DFT results

P42/nmc tetragonal Hf₀.₂₅Zr₀.₇₅O₂, Sc on 12.5% of cation sites, compensating O vacancies on 3.12% of O sites (σ = 0, single SQS configuration, Zr₂₁Hf₇Sc₄O₆₂) was studied in r2SCAN+rVV10, where its average Bader charge of Sc equals 2.13 e, its average Bader charge of Zr equals 2.70 e, its average Bader charge of Hf equals 2.73 e and its average Bader charge of O equals -1.36 e.
Within r2SCAN+rVV10, antipolar orthorhombic (Pbca) HfO2 with Sc on 6.25% of the cation sites and compensating vacancies on 1.56% of the O sites (clamped to the polar phase's (001) plane at -1% biaxial strain, in its own lowest orientation, one quasi-random Hf30Sc2O63 cell) is found to have an average Bader charge of Sc of 2.11 e, an average Bader charge of Hf of 2.73 e and an average Bader charge of O of -1.36 e.
Within r2SCAN+rVV10, Sc-W co-doped Pbcn Hf₀.₅Zr₀.₅O₂ (12.5 cat.% Sc, 6.25 cat.% W) (σ = 0, single SQS configuration, Hf₁₃Zr₁₃Sc₄W₂O₆₄) is found to have an average Bader charge of Sc of 2.14 e, an average Bader charge of Hf of 2.73 e, an average Bader charge of Zr of 2.70 e, an average Bader charge of W of 3.15 e and an average Bader charge of O of -1.33 e.